Calculations on SnSi2C3 in P3m1 (-1% biaxial strain in the (0001) plane) with DFT-PBE yield an energy relative to the unstrained cell of 3.376 meV/atom and a mean in-plane stress, positive in tension of -4.238 GPa. Calculations on cubic Hg4TeO7 in F-43m, No. 216 with SevenNet-l3i5 (machine-learned potential) yield an elastic constant C11 of 79.02 GPa, an elastic constant C12 of 69.56 GPa and an elastic constant C44 of -6.35 GPa. With DFT-PBEsol, we obtain for a nanosheet of Hf2ZrS2Se4 (uniaxially strained in-plane by +0.75%, normal to a shortest lattice vector) (remark: without LO-TO splitting) a highest zone-center phonon frequency of 301 cm⁻¹. With PET-MAD-S 1.6+D3(BJ) (machine-learned potential), we obtain for rhombohedral ordered InTe0.5Se0.5 in R3m, No. 160 a volume of 32.2 Å³ per atom. With rev-vdW-DF2, we obtain for rhombohedral SnGe4STe4 in R3m, No. 160 a mean electron effective mass of 0.28 electron masses. With vdW-DF-cx, we obtain for monoclinic BiTe2 in C2/m, No. 12 a calculated smallest direct gap of 0.304 eV. Calculations on triclinic CsSrCl3 in P1, No. 1 (under +1.5% shear between [100] and [010]) with DFT-PBE yield a calculated smallest direct gap of 5.175 eV. With DFT (LDA), we obtain for layered Li2MnO3 in C2/m, No. 12 (+1.5% equibiaxial strain in (001)) a net magnetic moment of 0.00 μB per atom. With DFT-PBE, we obtain for tetragonal Nb5Ge3 in I4/mcm, No. 140 (-3% equibiaxial strain in (110)) a density of states within about 0.4 eV of the Fermi level of 0.445 states/eV per atom, an energy relative to the unstrained cell of 35.79 meV/atom and a mean in-plane stress, positive in tension of -11.57 GPa. Calculations on rhombohedral P4Te3 in R-3m, No. 166 with rVV10 (remark: doubtful) yield a density of states within about 0.2 eV of the Fermi level of 0.123 states/eV per atom. Calculations on CrMoN2 in P63/mmc with DFT-PBE (remark: doubtful) yield a lattice constant a of 2.813 Å, a lattice constant c of 10.72 Å, a density of 7.951 g/cm³ and a mean distance to the nearest neighbour of 2.091 Å. With DFT-PBE, we obtain for B2 YZn (-1% equibiaxial strain in (111)) a lowest optical phonon at the zone centre (negative if imaginary) of 152.8 cm⁻¹.